First-principles data

When a suspended (111)-oriented film, 1.11 nm in thickness, of Ir (iridium) (space group Fm-3m, cubic) (5 atomic layers thick, top surface covered by an ordered chlorine overlayer at 7.8 atoms nm⁻²) is calculated with r2SCAN (remark: not checked against measurements; the adsorbed atoms are so close that they probably repel and overlap), the adsorption energy per Cl atom relative to ½ Cl2 (negative = bound, no ZPE) is -1.21 eV.

When a free-standing 0.7 nm thick (110) film of Ta (space group Im-3m) (3 atomic layers, with 6.5 Cl atoms/nm² adsorbed in an ordered layer on the top face) is calculated with r2SCAN (remark: not checked against measurements), the adsorption energy per Cl atom relative to ½ Cl2 (negative = bound, no ZPE) is -3.47 eV.

We ran PBEsol on rescaled r2SCAN geometries on a suspended (010)-oriented film, 0.62 nm in thickness, of TiSi2 (titanium disilicide) (space group Fddd, orthorhombic) (shortest axis: a, longest axis: c, atomic layers: 9, termination: Si on both faces (cut 0.72 Å above the next Ti layer), top-face adsorbate: ordered Cl, coverage: 4.9 atoms/nm²) (remark: not checked against measurements) and found that its adsorption energy per Cl atom relative to ½ Cl2 (negative = bound, no ZPE) is -2.43 eV.

We ran RPBE on rescaled r2SCAN geometries on a suspended (110)-oriented film, 1.06 nm in thickness, of AlIr (space group Pm-3m, cubic) (5 atomic layers thick, top surface covered by an ordered chlorine overlayer at 7.9 atoms nm⁻²) (remark: not checked against measurements; the adsorbed atoms are so close that they probably repel and overlap) and found that its adsorption energy per Cl atom relative to ½ Cl2 (negative = bound, no ZPE) is -1.35 eV.

When a suspended (100)-oriented film, 0.72 nm in thickness, of NiAl (nickel monoaluminide) (space group Pm-3m, cubic) (5 atomic layers, Al-terminated on both sides, ordered Cl adlayer of 6.1 atoms/nm² on the top surface) is calculated with r2SCAN (remark: not checked against measurements), the adsorption energy per Cl atom relative to ½ Cl2 (negative = bound, no ZPE) is -2.94 eV.

We ran r2SCAN on a free-standing 0.76 nm thick (100) film of Rh (space group Fm-3m) (4 atomic layers, with 6.9 Cl atoms/nm² adsorbed in an ordered layer on the top face) (remark: not checked against measurements; for the clean film: magnetic here, unlike the bulk, perhaps spuriously) and found that its adsorption energy per Cl atom relative to ½ Cl2 (negative = bound, no ZPE) is -2.26 eV.

We ran RPBE on rescaled r2SCAN geometries on a suspended (101)-oriented film, 0.59 nm in thickness, of MoSi2 (molybdenum disilicide) (space group I4/mmm, tetragonal) (atomic layers: 6, termination: Si on Mo (both surfaces), as-cut outer layer spacing: 0.99 Å, adsorbate: Cl (ordered, top surface), coverage: 7.4 atoms/nm²) (remark: not checked against measurements; the adsorbed atoms are so close that they probably repel and overlap) and found that its adsorption energy per Cl atom relative to ½ Cl2 (negative = bound, no ZPE) is -1.99 eV.

We ran r2SCAN on rescaled PBEsol geometries on a free-standing 1.2 nm thick (110) film of CoAl (space group Pm-3m) (6 atomic layers, with 8.9 Cl atoms/nm² adsorbed in an ordered layer on the top face) (remark: not checked against measurements; the adsorbed atoms are so close that they probably repel and overlap) and found that its adsorption energy per Cl atom relative to ½ Cl2 (negative = bound, no ZPE) is -1.83 eV.

When a suspended (100)-oriented film, 0.77 nm in thickness, of NiSi (nickel monosilicide) (space group Pnma, orthorhombic) (atomic layers: 12, termination: Si on Ni (both surfaces), as-cut outer layer spacing: 0.87 Å, adsorbate: Cl (ordered, top surface), coverage: 5.4 atoms/nm²) is calculated with r2SCAN (remark: not checked against measurements), the adsorption energy per Cl atom relative to ½ Cl2 (negative = bound, no ZPE) is -2.33 eV.

When a suspended (10-10)-oriented film, 1.12 nm in thickness, of MoP (molybdenum phosphide) (space group P-6m2, hexagonal) (8-atomic-layer slab, asymmetric termination, ordered Cl adsorption on the P-terminated top side at a coverage of 9.7 × 10¹⁴ atoms/cm²) is calculated with r2SCAN (remark: not checked against measurements; the adsorbed atoms are so close that they probably repel and overlap), the adsorption energy per Cl atom relative to ½ Cl2 (negative = bound, no ZPE) is -1.20 eV.

When a suspended (111)-oriented film, 0.71 nm in thickness, of Al3Sc (scandium trialuminide) (space group Pm-3m, cubic) (3 atomic layers thick, top surface covered by an ordered chlorine overlayer at 3.5 atoms nm⁻²) is calculated with r2SCAN (remark: not checked against measurements), the adsorption energy per Cl atom relative to ½ Cl2 (negative = bound, no ZPE) is -2.65 eV.

When a suspended (100)-oriented film, 1.04 nm in thickness, of RuAl (ruthenium aluminide) (space group Pm-3m, cubic) (7 atomic layers, Al-terminated on both sides, ordered Cl adlayer of 5.6 atoms/nm² on the top surface) is calculated with PBEsol on rescaled r2SCAN geometries (remark: not checked against measurements), the adsorption energy per Cl atom relative to ½ Cl2 (negative = bound, no ZPE) is -2.45 eV.

We ran RPBE on rescaled r2SCAN geometries on a suspended (111)-oriented film, 0.69 nm in thickness, of Al (aluminum) (space group Fm-3m, cubic) (3 atomic layers thick, top surface covered by an ordered chlorine overlayer at 7.3 atoms nm⁻²) (remark: not checked against measurements; partly reconstructed from the ideal cut; the adsorbed atoms are so close that they probably repel and overlap) and found that its adsorption energy per Cl atom relative to ½ Cl2 (negative = bound, no ZPE) is -1.34 eV.

We ran PBEsol on rescaled r2SCAN geometries on a suspended (100)-oriented film, 0.63 nm in thickness, of Mo (molybdenum) (space group Im-3m, cubic) (4 atomic layers thick, top surface covered by an ordered chlorine overlayer at 10.1 atoms nm⁻²) (remark: not checked against measurements; the adsorbed atoms are so close that they probably repel and overlap) and found that its adsorption energy per Cl atom relative to ½ Cl2 (negative = bound, no ZPE) is -2.82 eV.

When a free-standing 0.72 nm thick (0001) film of TaN (space group P-6m2) (5 atomic layers, both faces Ta-terminated, with 6.7 Cl atoms/nm² adsorbed in an ordered layer on the top face) is calculated with RPBE on rescaled r2SCAN geometries (remark: not checked against measurements; the adsorbed atoms are so close that they probably repel and overlap), the adsorption energy per Cl atom relative to ½ Cl2 (negative = bound, no ZPE) is -2.86 eV.

We ran PBEsol on rescaled r2SCAN geometries on a suspended (111)-oriented film, 1.24 nm in thickness, of NiSi2 (nickel disilicide) (space group Fm-3m, cubic) (atomic layers: 12, termination: Si on Ni (both surfaces), as-cut outer layer spacing: 0.78 Å, adsorbate: Cl (ordered, top surface), coverage: 8 atoms/nm²) (remark: not checked against measurements) and found that its adsorption energy per Cl atom relative to ½ Cl2 (negative = bound, no ZPE) is -1.92 eV.